Q: What does r2SCAN+rVV10 give for antipolar orthorhombic (Pbca) Hf0.25Zr0.75O2 with Sr on 3.12% of the cation sites and compensating vacancies on 1.56% of the O sites (stress-free, one quasi-random Zr24Hf7SrO63 cell)?
A: The effective coordination number of O is 3.4 and the mean bond distance of O to its bonded neighbours is 2.142 angstrom.

Q: What does r2SCAN+rVV10 give for calcium and niobium co-doped ZrO2, monoclinic P21/c polymorph, 6.25% and 12.5% of cation sites respectively (σ = 0, single SQS configuration, Zr26Nb4Ca2O64)?
A: The effective coordination number of O is 3.3 and the mean bond distance of O to its bonded neighbours is 2.128 angstrom.

Q: What does r2SCAN+rVV10 give for antipolar Pbca-ZrO2 with 3.12% of the host cations replaced by magnesium and 6.25% by tantalum (σ = 0, single SQS configuration, Zr29Ta2MgO64)?
A: The effective coordination number of O is 3.4 and the mean bond distance of O to its bonded neighbours is 2.138 angstrom.

Q: What does r2SCAN+rVV10 give for gallium and vanadium co-doped ZrO2, monoclinic P21/c polymorph, 3.12% and 3.12% of cation sites respectively (σ = 0, single SQS configuration, Zr30GaVO64)?
A: The effective coordination number of O is 3.3 and the mean bond distance of O to its bonded neighbours is 2.116 angstrom.

Task: estimate the r2SCAN+rVV10 result for Sr-doped antipolar orthorhombic Pbca Hf0.5Zr0.5O2 with 3.12% Sr on the cation sites and 1.56% charge-compensating O vacancies on the O sites (lattice-matched to the polar phase's (001) plane under +1% biaxial strain, own minimum-energy orientation, cation disorder from a single Zr16Hf15SrO63 SQS).
Answer: effective coordination number of O 3.4 and mean bond distance of O to its bonded neighbours 2.141 angstrom

Task: estimate the r2SCAN+rVV10 result for polar orthorhombic (Pca21) Hf0.5Zr0.5O2 with Ti on 12.5% of the cation sites (lattice-matched to the polar phase's (001) plane under 0% biaxial strain, own minimum-energy orientation, cation disorder from a single Hf14Zr14Ti4O64 SQS).
Answer: effective coordination number of O 3.3 and mean bond distance of O to its bonded neighbours 2.113 angstrom

Task: estimate the r2SCAN+rVV10 result for polar orthorhombic (Pca21) Hf0.5Zr0.5O2 with Ce on 12.5% of the cation sites (lattice-matched to the polar phase's (111) plane under +2% biaxial strain, own minimum-energy orientation, cation disorder from a single Hf14Zr14Ce4O64 SQS).
Answer: effective coordination number of O 3.3 and mean bond distance of O to its bonded neighbours 2.163 angstrom

Task: estimate the r2SCAN+rVV10 result for Pca2₁ Hf0.5Zr0.5O2 with 12.5% Al on cation sites, compensated by vacancies on 3.12% of O sites (lattice-matched to the polar phase's (001) plane under 0% biaxial strain, own minimum-energy orientation, cation disorder from a single Hf14Zr14Al4O62 SQS) (remark: the best-oriented polar phase is strongly distorted).
Answer: effective coordination number of O 3.1 and mean bond distance of O to its bonded neighbours 2.088 angstrom